Calculated properties

Q: What does r²SCAN give for As substituting for Si at the Σ5 (310)[001] symmetric tilt grain boundary in diamond-cubic Si (substituting for Si 0.9 Å from the boundary plane, charge 0, one solute atom per 0.94 nm²) (remark: not checked against measurements; a carrier is delocalized, so it depends on the cell's size)?
A: The solute segregation energy, referenced to a substitutional site in bulk Si (negative values favour segregation) is -0.06 eV.